Simulation summary

Formula	Case	Functional	Remark	Interatomic distance between bonded Ti and H atoms [Å]	min. Ti-Ti bond distance [Å]	Upper end of the Ti–Ti bond-length range [Å]
pristine titanium (0001) substrate	surface Ti atom (bonded to H and 9 Ti; 0.1 Å below the adsorbate-free surface's top heavy atom; one of 2 alike) beside reacted SiMe3Cl (split into C3H7Si (on Ti), 2 × H (on Ti) and Cl (on Ti)), coverage 0.84 per nm²	r2SCAN+rVV10	other products may be lower	1.87	2.68	3.06